First-principles data

Within r2SCAN, Cd<sub>13</sub>Cs<sub>2</sub>Mg<sub>4</sub> (R3m, #160) is found to have a volume of 25.6 Å³/atom.
Ga<sub>4</sub>Sr (I4/mmm, #139) was studied in r2SCAN, where its density equals 5.82 g/cm³, its energy above competing phases equals -52 meV/atom, its cohesive energy equals 3.11 eV/atom and its states at Fermi level equals 0.18 per eV per atom.
Ni2Ir3Cu5 (P-4) was studied in PBE, where its magnetic moment equals 0.00 μB/atom.
Within evGW0 from r²SCAN, Ca<sub>3</sub>GeN<sub>3</sub> (R-3, #148) is found to have a least direct gap by evGW0 of 1.98 eV.